Simulation summary

We ran HSE06 on Zr2Pd3NiAl2(11-20) surface (#156) (film thickness 4.2 Å) and found that its theoretical band gap is 0.00 eV.
We ran r²SCAN on the (110) surface of Nb2W2Mo (Fmm2) (5.2 Å film) and found that its theoretical band gap is 0.00 eV.
When bulk CdS (phase not stated) is measured, the band gap is 2.4 eV (bulk crystal). We ran HSE06 on CdS(11-20) surface (#160) (film thickness 8.2 Å) and found that its theoretical band gap is 2.73 eV.
In experiments on FeB (Pnma), the band gap is 0 eV (a metal, no gap). We ran rVV10 on FeB (#187) and found that its theoretical band gap is 0.00 eV.
When ScZrIr2 (P4/mmm) is calculated with HSE06, the theoretical band gap is 0.00 eV.
We ran HSE12s on FrMnBr3 (P63/mmc) (remark: not the ground state) and found that its theoretical band gap is 4.52 eV.
When Sc6N5 (#12) is calculated with LDA, the theoretical band gap is 0.00 eV.
We ran r²SCAN+rVV10 on Ba3RuFe2O9 (#164) and found that its theoretical band gap is 0.00 eV.